First-principles data

K13Ga19S32 (P1); r²SCAN+rVV10; bulk modulus B: 34 GPa
rhombohedral Ag2Be3O4 (R-3m), neutral missing O atom, oxygen-rich environment; r²SCAN; E_form: 4.4 eV
tetragonal Be2TeSe (I-42d); HSE; calculated smallest valence-to-conduction band separation at the same k-point: 2.93 eV; calculated energy gap including spin-orbit interaction: 2.72 eV
triclinic Ca2Mo3O8 (P-1); r²SCAN+U+rVV10; calculated E_gap: 1.5 eV